We ran WC on Sc2FeCo3 (space group R-3m) (+0.8% biaxial strain in the (0001) plane) and found that its density of states within about 0.2 eV of the Fermi energy is 1.158 states/eV per atom, its spin polarization ratio near the Fermi energy is -17.47 % and its highest spin magnetic moment among all atomic sites is 1.923 μB.

We ran PET-OMAD-S (machine-learned potential) on CdGa5Ba5 (space group P-6m2) and found that its volume per atom is 30 Å³/atom.

When C18H10Cl2O2S2 (space group P-1) (-3.6% uniaxial strain along [100]) is calculated with r2SCAN+D3(BJ) (remark: without LO-TO splitting), the highest Γ-point phonon frequency is 3214 cm^-1.

We ran r2SCAN+D3(BJ) on HfTaW6S12Se4 (space group Imm2) (at 1 GPa) and found that its volume per atom is 19 Å³/atom.

We ran mTASK on Ta2NbMo3 (space group I4/mmm) (-2.25% biaxial strain in the (001) plane, other dimensions held) and found that its density of states within about 0.4 eV of the Fermi energy is 0.603 states/eV per atom.

We ran hybrid DFT (HSE06) on GaMn2VO6 (space group R3) ((0001)-plane biaxial strain: +0.8%) and found that its total magnetic moment per atom is 1.0 μB per atom.

We ran MACE-MPA-0 (machine-learned potential) on ordered Hf0.5Zr0.5O2 (space group Pm) and found that its bulk modulus K is 223 GPa.

We ran hybrid DFT (HSE06) on LiBrI6 (space group R-3m) and found that its calculated smallest valence-to-conduction band gap at the same k-point is 1.886 eV.

When V4N (space group Pm-3m) (+1% biaxial strain in the (110) plane) is calculated with DFT (r2SCAN), the volume per atom is 12 Å³/atom.

We ran PET-OMAD-S (machine-learned potential) on ordered Sr0.25Ba0.75Au (space group P3m1) and found that its lowest optical-branch frequency at the BZ center (negative for an imaginary mode) is 13.50 cm^-1.

When Mo5Ta3 (space group Imm2) (pressurized to 2 GPa) is calculated with DFT (PBEsol), the volume per atom is 16 Å³/atom.

We ran hybrid DFT (HSE06) on Fe2CrCSn (space group P4/mmm) (remark: doubtful) and found that its E_f is 0.2 eV per atom.